{"formula": "α-quartz silica", "sg": "P3221", "case": "Mg substituting for Si neighboring an interstitial K atom, charge 0, spin 1/2, about C1 symmetry, nucleus: O with 1 Si at 1.61 Å, 1 Mg at 2.03 Å and 1 K at 2.43 Å, 2.37 Å from the atom with the most spin", "xc": "r²SCAN on HSE06 geometries", "remark": "HSE06, which gave the structure, may spread the hole too far", "nuclear quadrupole coupling constant of ¹⁷O [MHz]": -6.03, "net spin within the atom's Voronoi cell [electrons]": 0.360}
{"formula": "theta-Al2O3", "sg": "C2/m", "case": "F on O's site next to Mg on Al's site, charge -1, spin 1/2, on the O site with 3 Al at a mean 1.83 Å and the Al site with 6 O at a mean 1.93 Å, about C1 symmetry, nucleus: O with 4 Al at 1.80 to 1.98 Å, 1.8 Å from the atom with the most spin", "xc": "r²SCAN on HSE06 geometries", "remark": "this charge is never the stable one", "nuclear quadrupole coupling constant of ¹⁷O [MHz]": -0.43, "net spin within the atom's Voronoi cell [electrons]": 0.045}
{"formula": "monoclinic ZrO2", "sg": "P21/c", "case": "W on Zr's site, charge +1, spin 1/2, about C1 symmetry, nucleus: O with 1 W at 2.02 Å and 2 Zr at 2.10 Å, 2.02 Å from the atom with the most spin", "xc": "r²SCAN on HSE06 geometries", "nuclear quadrupole coupling constant of ¹⁷O [MHz]": -2.40, "net spin within the atom's Voronoi cell [electrons]": 0.022}
{"formula": "zircon-type hafnium silicate", "case": "Ni substituting for Hf, charge -1, spin 3/2, about Cs symmetry, nucleus: O with 1 Si at 1.62 Å, 1 Ni at 1.99 Å and 1 Hf at 2.20 Å, 1.99 Å from the atom with the most spin", "xc": "r²SCAN on HSE06 geometries", "nuclear quadrupole coupling constant of ¹⁷O [MHz]": 3.65, "net spin within the atom's Voronoi cell [electrons]": 0.079}
{"formula": "monoclinic HfO2", "sg": "P21/c", "case": "In on Hf's site next to interstitial H, charge +1, spin 1/2, about C1 symmetry, nucleus: O with 2 Hf at 2.06 to 2.09 Å and 1 In at 2.07 Å, 2.72 Å from the atom with the most spin", "xc": "r²SCAN on HSE06 geometries", "nuclear quadrupole coupling constant of ¹⁷O [MHz]": -2.67, "net spin within the atom's Voronoi cell [electrons]": 0.035}
{"formula": "ordered Hf0.5Zr0.5O2", "sg": "Pc", "case": "La substituting for Zr neighboring W substituting for Hf, polar orthorhombic phase, Hf and Zr in alternate (001) planes, charge -3, spin 1, about C1 symmetry, nucleus: O with 2 Zr at 2.00 to 2.10 Å and 1 W at 2.07 Å, 2.07 Å from the atom with the most spin", "xc": "DFT-HSE06", "remark": "the sign means little, as η is near 1", "nuclear quadrupole coupling constant of ¹⁷O [MHz]": 1.86, "electric field gradient asymmetry parameter": 0.98}
{"formula": "tetragonal strontium titanate", "case": "Mg substituting for Ti neighboring an interstitial H atom, charge 0, spin 1/2, about C1 symmetry, nucleus: O with 2 Ti at 1.95 to 1.98 Å and 3 Sr at 2.61 to 2.77 Å, 2.68 Å from the atom with the most spin", "xc": "r²SCAN on HSE06 geometries", "remark": "this charge is never the stable one; some of the distortion may be the host's own", "nuclear quadrupole coupling constant of ¹⁷O [MHz]": -1.29, "net spin within the atom's Voronoi cell [electrons]": 0.067}
{"formula": "tetragonal germanium dioxide", "case": "Fe substituting for Ge, charge -1, spin 5/2, about D2h symmetry, nucleus: O with 3 Ge at 1.87 to 1.90 Å, 4.44 Å from the atom with the most spin, mean of 8 alike", "xc": "r²SCAN on HSE06 geometries", "nuclear quadrupole coupling constant of ¹⁷O [MHz]": 7.89, "net spin within the atom's Voronoi cell [electrons]": 0.004}